Compound	Symmetry	Method	Density of states within about 0.4 eV of the Fermi level [states/eV per atom]
Cu9GaAl2	P4/mmm	r²SCAN+SOC	0.280